Simulation summary

Crystal & Symmetry & System & Method & Remark & Substitution energy [eV] \\
\hline
Ag & - & Au at a substitutional site, sublattice concentration 1/27 & PBEsol & - & -0.2 \\
monoclinic NbTaO$_{5}$ & P2$_{1}$/m, no. 11 & F replacing O (next to 1 Nb and 1 Ta), sublattice concentration 1/20 & PBE & - & 0.2 \\
trigonal B$_{2}$AlAsSb$_{2}$ & P3m1, no. 156 & Se replacing Sb (4-fold site), sublattice concentration 1/8 & PBE+D3 & doubtful: it includes the strain energy of another functional's geometry & 0.9 \\
C14 Laves phase Zn$_{2}$Mg & - & Sc replacing Mg, sublattice concentration 1/12 & PBEsol & doubtful & -1.1 \\
trigonal Cd$_{2}$SSe & P3m1, no. 156 & Ga replacing Cd (next to 1 S and 3 Se), sublattice concentration 1/16 & PET-MAD-S 1.6+D3(BJ) (machine-learned potential) & - & 0.2 \\
HfIr3 & Pm-3m & Ti substituting for Hf, 1 in 8 & r2SCAN & - & 0.5 \\
GaAl7N8 & Cmmm & Pb substituting for Al (site 1 of 4), 1 in 14 & PET-OMat-S (machine-learned potential) & - & 8.3 \\
wurtzite AlP & P6$_{3}$mc, no. 186 & Ge replacing P, sublattice concentration 1/18 & PBE & doubtful: it includes the strain energy of another functional's geometry & 2.5 \\